- InGaAsSb(110) [No. 99], 16.1 Å thick: r2SCAN meta-GGA mean NN distance 2.625 Å, film thickness (nucleus to nucleus) 14.45 Å, min. internuclear distance 2.541 Å
- V2SnPt2Se10 [Cm], sheet, 1 layer: r²SCAN+D3(BJ) mean NN distance 2.504 Å, distance between the outermost atomic planes 3.208 Å, lattice parameter a 3.584 Å, b 31.43 Å
- cesium tin zinc telluride (Cs2SnZn2Te4) [No. 12], (010) facet, 4.5 Å thick: HSE06 hybrid DFT mean NN distance 2.865 Å, film thickness (nucleus to nucleus) 2.779 Å, min. internuclear distance 2.532 Å
- AlB3As4 [R3m], (11-20) surface, 5.2 Å film: r2SCAN meta-GGA mean NN distance 2.094 Å, film thickness (nucleus to nucleus) 4.530 Å, min. internuclear distance 2.028 Å
- hafnium iron germanide (HfFeGe) [No. 129], (001) facet, 6.2 Å thick: r2SCAN meta-GGA mean NN distance 2.505 Å, film thickness (nucleus to nucleus) 3.413 Å, min. internuclear distance 2.461 Å
- lithium magnesium zinc nitride (Li2MgZnN2) [No. 160], (11-20) facet, 5.2 Å thick: HSE06 hybrid DFT mean NN distance 2.027 Å, film thickness (nucleus to nucleus) 4.598 Å, min. internuclear distance 1.980 Å
- ordered GeS0.5Te0.5 [No. 26], nanosheet, 1L: r²SCAN+rVV10 mean NN distance 2.492 Å, distance between the outermost atomic planes 2.659 Å, lattice parameter a 3.897 Å, b 4.544 Å
- Nb3SiN(110) [No. 63], 6.3 Å thick: r2SCAN meta-GGA mean NN distance 2.174 Å, film thickness (nucleus to nucleus) 5.374 Å, min. internuclear distance 2.035 Å